Computed values

When palladium incorporated on the titanium sublattice (PdTi) in rutile (TiO$_{2}$) (charge 0, atom: O with 2 Ti at 1.94 to 1.97 Å and 1 Pd at 1.99 Å, 2.0 Å from the defect) is calculated with r²SCAN ΔSCF (remark: such values missed their lab check), the O 1s BE shift vs. pristine crystal is 0.16 eV, the initial-state component of the oxygen 1s XPS chemical shift, referenced to the defect-free host is 0.39 eV and the final-state contribution to the O 1s core-level shift relative to the perfect crystal is -0.23 eV.
We ran PBEsol ΔSCF on r²SCAN+rVV10 geometries on an O atom (in C4H13MoN2O; bonded to H and Mo; accepting 2 H bonds from O) of the adsorbed product of the step O-Mo(NMe2)3* + H2O → O-Mo(NMe2)2(OH)* + HNMe2 (earlier: Mo(NMe2)4 binds at O-H and loses NMe2 as HNMe2) on α-cristobalite SiO$_{2}$(101) surface with 4.9 single silanol groups per nm² (θ = 0.61 nm⁻²) (remark: not checked against measurements; not fully relaxed in its magnetic state; the product may have lower forms) and found that its XPS chemical shift of O 1s vs. O bonded to 2 H in H$_{2}$O(g) is -2.31 eV.
We ran HSE06 ΔSCF on r²SCAN geometries on an O atom (neighbours Zn at 1.98 Å (which has 4 O), In at 2.17 Å (5 O), In at 2.21 Å (6 O), In at 2.32 Å (6 O); 2.87 Å from the defect) at interstitial H (charge -1; as H on metal; nearest metals In at 1.8 Å, Zn at 2.2 Å, Zn at 2.5 Å, In at 2.7 Å and In at 3.0 Å) in In-Zn-O in the amorphous phase (In:Zn at. ratio 2:1) (remark: not checked against measurements; a learned potential made the glass; usually not the lowest form at this charge; includes a lasting rearrangement of the glass; without the cell's charged background, about 0.2 eV higher per unit of positive charge) and found that its ΔBE(O 1s) relative to the O mean in the defect-free film is -0.05 eV.
When an O atom (bonded to 2 Si at 1.63 Å and 1 Hf at 2.79 Å; 4.2 Å from the defect's centre; 1.7 Å into the amorphous SiO2 from the interface) at an O vacancy (charge +2; 0.6 Å into the amorphous SiO2 from the interface) in a stack of layer of (001)-oriented m-HfO$_{2}$ with an amorphous SiO$_{2}$ underlayer is calculated with r²SCAN ΔSCF on HSE06 geometries (remark: atoms' shifts narrowly missed their lab check; one small model of the interface; includes this model's interface dipole), the O 1s core-level shift relative to the mean binding energy inside the defect-free monoclinic HfO$_{2}$ is 2.42 eV.
We ran PBEsol ΔSCF on r²SCAN geometries on an O atom (bonded to 1 B at 1.37 Å and 1 Al at 1.77 Å with an angle of 119°; bonded to the added B; 2.5 Å into the amorphous Al2O3 from the electrode's outer plane) at interstitial B (1.2 Å outside the electrode's outer plane) in a stack of Mo(110)/a-Al$_{2}$O$_{3}$/Mo(110) (+6.2 O/nm²) (remark: atoms' shifts narrowly missed their lab check; one small model of the interface; the stack has a lower, rebuilt form; includes a wider rearrangement of the stack; atoms move off their sites; the shift's zero is unsure by a few tenths of an eV) and found that its O 1s binding energy minus its average over sites 3 to 5.5 Å from the metal in amorphous Al$_{2}$O$_{3}$ without the defect is -0.55 eV, its O 1s core-level shift in the initial-state approximation, referenced to the average over sites 3–5.5 Å from the metal in defect-free a-Al$_{2}$O$_{3}$ is 0.21 eV and its final-state contribution to the O 1s core-level shift relative to the average line 3 to 5.5 Å from the metal in defect-free amorphous Al$_{2}$O$_{3}$ is -0.76 eV.
When the O atom (of those within 4 Å) whose 1s level changes most at an O vacancy holding one H (charge -1; with two electrons trapped on metals) in amorphous phase of In-Ga-Zn-O with 2:1:2 cation stoichiometry is calculated with r²SCAN ΔSCF (remark: not checked against measurements; a learned potential made the glass; without the cell's charged background, about 0.2 eV higher per unit of positive charge; most sites may ionize in a larger cell; some sites aren't minima in HSE06; some sites include a lasting rearrangement of the glass; most sites are probably less stable than at charge +1), the avg. ΔBE(O 1s) (25 sites, vs. mean O BE of the defect-free film) is -0.14 eV, the O 1s core-level binding energy shift relative to the O average in the defect-free film (minimum over 25 sites) is -0.92 eV, the O 1s core-level binding energy shift relative to the O average in the defect-free film (maximum over 25 sites) is 1.08 eV, the O 1s core-level shift (CLS) from the mean O 1s binding energy of the defect-free film, averaged over the 3 sites with 3 In and 1 Zn nearest neighbours is 0.41 eV, the mean O 1s binding energy of the 3 sites bound to 1 In, 1 Ga and 1 Zn minus that of all O atoms in the defect-free film is -0.27 eV and the O 1s core-level shift (CLS) from the mean O 1s binding energy of the defect-free film, averaged over the 3 sites with 1 In and 2 Zn nearest neighbours is -0.52 eV.
When an O atom (in H2O; bonded to 2 H, and to Al of the surface) of reacted H2O2 (split into H2O (on Al) and O (on Al)) on clean Al(111) (θ = 0.91 nm⁻²) is calculated with r²SCAN ΔSCF on r²SCAN+rVV10 geometries (remark: not checked against measurements; other products may be lower), the O 1s core-level shift relative to O bonded to H and O in gas-phase H$_{2}$O$_{2}$ (adsorbate-free surface's work function added) is -2.08 eV, the initial-state part of the O 1s shift (relative to O bonded to H and O in gaseous H2O2, after adding the adsorbate-free surface's work function) is 1.13 eV and the final-state (screening) part of the O 1s shift (relative to O bonded to H and O in gaseous H2O2, after adding the adsorbate-free surface's work function) is -3.21 eV.
When an O atom (bonded to 2 Si at 1.60 to 1.64 Å with an angle of 123°; 3.5 Å from the defect's centre; 5.9 Å into the amorphous SiO2 from the other interface) at an O vacancy (charge 0; 5.7 Å into the amorphous SiO2 from the interface) in a stack of a-SiO$_{2}$/a-InGaZnO$_{4}$ stack (model 2) is calculated with HSE06 ΔSCF (remark: atoms' shifts narrowly missed their lab check; one small model of the interface; includes this model's interface dipole), the ΔBE(O 1s) vs. the interior mean of defect-free amorphous InGaZnO$_{4}$ is 1.37 eV.
When an O atom (bonded to 2 Si at 1.72 to 1.77 Å and 1 Hf at 2.49 Å; 2.3 Å from the defect's centre; 0.6 Å into the amorphous HfO2 from the interface) at an O vacancy (charge 0; 1.0 Å into the amorphous HfO2 from the interface) in a stack of HfO2 on Si(001) is calculated with HSE06 ΔSCF (remark: atoms' shifts narrowly missed their lab check; one small model of the interface), the ΔBE(O 1s) vs. the interior mean of defect-free amorphous HfO$_{2}$ is 1.25 eV.
We ran HSE06 ΔSCF on an O atom (bonded to 1 Si at 1.60 Å and 1 Sb at 2.01 Å with an angle of 112°; bonded to the added Sb; 2.9 Å into the amorphous SiO2 from the interface at the Si face (0001) of 4H-SiC) at a Si dangling bond (backed by three O) with Sb in place of the Si (charge 0; 4.8 Å into the amorphous SiO2 from the interface at the Si face (0001) of 4H-SiC) in a stack of SiO$_{2}$/4H-SiC (polar faces) (remark: atoms' shifts narrowly missed their lab check; one small model of the interface) and found that its change in the same atom's O 1s binding energy on introducing the defect is -1.00 eV.
When an O atom (of a hydroxyl; neighbours Zn at 2.08 Å (which has 4 O), Zn at 2.21 Å (3 O), Zn at 2.24 Å (5 O); H at 0.969 Å; 0.97 Å from the defect) at interstitial H (charge -1; as a hydroxyl; nearest metals Zn at 2.3 Å, Zn at 2.4 Å, Zn at 2.6 Å, Zn at 2.7 Å and Ga at 3.0 Å) in Ga-Zn-O in the amorphous phase (Ga:Zn at. ratio 1:2) is calculated with LAK ΔSCF on r²SCAN geometries (remark: a learned potential made the glass; metals trap two of the electrons, and in HSE06 such forms are almost never as stable as charge +1; includes a lasting rearrangement of the glass; without the cell's charged background, about 0.2 eV higher per unit of positive charge), the ΔBE(O 1s) relative to the O mean in the defect-free film is 0.75 eV.
We ran HSE06 ΔSCF on r²SCAN+rVV10 geometries on an O atom (bonded to C, and to Hf of the surface) of intact adsorbed CO on bare (001) surface of monoclinic HfO$_{2}$ (θ = 0.95 nm⁻²) (remark: not checked against measurements; the surface is metastable, as it has a lower form; a bond of the surface opens) and found that its O 1s binding energy minus that of O bonded to C in gaseous CO is -4.61 eV.
We ran r²SCAN ΔSCF on HSE06 geometries on an O atom (bonded to 2 Si at 1.62 Å with an angle of 132°; 3.3 Å from the defect's centre; 2.4 Å into the amorphous SiO2 from the interface) at a Si dangling bond (backed by three Si, a centre of the Pb family) with added F (charge 0; 0.1 Å into the Si0.75Ge0.25 from the interface) in a stack of SiO$_{2}$/Si$_{0.75}$Ge$_{0.25}$(110) system with the in-plane lattice parameter fixed to that of Si (remark: atoms' shifts narrowly missed their lab check; one small model of the interface) and found that its ΔBE(O 1s) vs. the interior mean of defect-free amorphous SiO$_{2}$ is -0.37 eV.
When an O atom (bonded to C, and to Zn of the surface) of intact adsorbed HCOOH on fluorinated w-ZnO(10-10), 11.9 F nm⁻² (θ = 0.75 nm⁻²) is calculated with PBEsol ΔSCF on r²SCAN+rVV10 geometries (remark: not checked against measurements; the surface is metastable, as it has a lower form; at best metastable, as a reacted form is lower), the O 1s binding energy minus that of O bonded to C in gaseous HCOOH is 0.13 eV.
When an O atom (bonded to 2 Hf at 1.91 to 1.97 Å with an angle of 122°; 2.3 Å from the defect's centre; 1.2 Å into the amorphous HfO2 from the interface) at an O vacancy (charge +2; 3.1 Å into the amorphous HfO2 from the interface) in a stack of HfO$_{2}$ (amorphous) on MoS$_{2}$ (monolayer) is calculated with r²SCAN ΔSCF on HSE06+D3(BJ) geometries (remark: atoms' shifts narrowly missed their lab check; one small model of the interface), the change in the same atom's O 1s binding energy on introducing the defect is 0.98 eV.
When Zr on Y's site next to a vacancy of O in cubic Y2O3 in Ia-3 (charge +1, on the Y site with 6 O at 2.25 to 2.33 Å, atom: O with 1 Zr at 2.08 Å and 3 Y at 2.33 to 2.39 Å, 2.1 Å from the defect) is calculated with PBEsol ΔSCF on r²SCAN geometries (remark: such values missed their lab check), the O 1s BE shift vs. pristine crystal is 0.54 eV.